First-principles data

| formula | case | method | remark | result |
|---|---|---|---|---|
| a-SiO2 (4.1 OH/nm²) | reaction [C6H14Si]H* + RuO4 → [C6H14Si]ORuO2(OH)* at a full inhibitor layer of butyl(dimethylamino)dimethylsilane (bound by SiMe2(nBu)(NMe2) + H* → SiC6H15* + C2H7N; 2.1 per nm²), lateral cell area 1.45 nm², under 10 Pa of gas | transition-state theory on optB88-vdW//r2SCAN+rVV10 | not checked against measurements; one patch of a glass that a learned potential made; the slab has a lower form; with estimated vibrations | Arrhenius activation energy of the reaction from the adsorbed state (250 °C) 0.96 eV; log10 of the rate constant of the reaction from the adsorbed state in s⁻¹ (250 °C) 3.4; log10 of the reverse rate constant in s⁻¹ (250 °C) 0.7; log10 of the forward rate per site in s⁻¹, ignoring the reverse reaction (250 °C) -2.3 |
| a-Al2O3 (7.2 OH/nm²) | reaction [C2H3O2]* + MoCp2H2 → H* + [C2H3O2]MoH(C5H5)2* (MoCp2H2 = bis(cyclopentadienyl)dihydridomolybdenum) at a full inhibitor layer of acetic acid (bound by AcOH + OH* → C2H3O2* + H2O; 5.4 per nm²), less one molecule per cell,, lateral cell area 1.11 nm², under 10 Pa of gas | transition-state theory on ωB97M-V//r2SCAN+rVV10 | not checked against measurements; from a constrained structure, not a true saddle; one patch of a glass that a learned potential made; the reference layer relaxed to a lower form; the slab has a lower form; with estimated vibrations | Arrhenius activation energy of the reaction from the adsorbed state (250 °C) 2.04 eV; log10 of the rate constant of the reaction from the adsorbed state in s⁻¹ (250 °C) -7.4; log10 of the reverse rate constant in s⁻¹ (250 °C) 11.5; log10 of the forward rate per site in s⁻¹, ignoring the reverse reaction (250 °C) -12.3 |
| clean Ru(0001) | reaction HfCp(NMe2)3 → C11H22HfN3* + H* (by C-H scission; HfCp(NMe2)3 = (cyclopentadienyl)tris(dimethylamido)hafnium) at a full inhibitor layer of thiophene (bound by thiophene → C4H4S*; 2.5 per nm²), lateral cell area 1.57 nm², under 10 Pa of gas | transition-state theory on rev-vdW-DF2//r2SCAN+rVV10 | not checked against measurements; with estimated vibrations | Arrhenius activation energy of the reaction from the adsorbed state (250 °C) 0.54 eV; log10 of the rate constant of the reaction from the adsorbed state in s⁻¹ (250 °C) 3.1; log10 of the reverse rate constant in s⁻¹ (250 °C) 12.5; log10 of the reaction probability per collision (250 °C) -9.1 |
| clean W(110) | reaction HfCp(OMe)3 → C8H13HfO3* + H* (by C-H scission; HfCp(OMe)3 = (cyclopentadienyl)trimethoxohafnium) at a full inhibitor layer of (dimethylamino)trimethylsilane (bound by SiMe3(NMe2) → SiC5H14N* + ½ H2; 2.0 per nm²), less one molecule per cell,, lateral cell area 1.48 nm², under 10 Pa of gas | transition-state theory on optB88-vdW//r2SCAN+rVV10 | not checked against measurements; with estimated vibrations | Arrhenius activation energy of the reaction from the adsorbed state (250 °C) 1.05 eV; log10 of the rate constant of the reaction from the adsorbed state in s⁻¹ (250 °C) 3.0; log10 of the reaction probability per collision (250 °C) 0.0 |
| amorphous Si3N4, surface groups: 4.3 NH2/nm² + 4.3 NH/nm² | reaction N-H* + Ru(EtCp)2 → N-Ru(EtCp)* + EtCpH (Ru(EtCp)2 = bis(ethylcyclopentadienyl)ruthenium) at a full inhibitor layer of acetylacetone (enol) (bound by Hacac + NH2* → C5H7O2* + NH3; 3.4 per nm²), less one molecule per cell,, lateral cell area 1.16 nm², under 10 Pa of gas | transition-state theory on rev-vdW-DF2//r2SCAN+rVV10 | not checked against measurements; its edge-sharing tetrahedra may be unusually reactive; one patch of a glass that a learned potential made; the slab has a lower form; with estimated vibrations | Arrhenius activation energy of the reaction from the adsorbed state (250 °C) 3.24 eV; log10 of the rate constant of the reaction from the adsorbed state in s⁻¹ (250 °C) -18.3; log10 of the reverse rate constant in s⁻¹ (250 °C) 7.6; log10 of the reaction probability per collision (250 °C) -30.3 |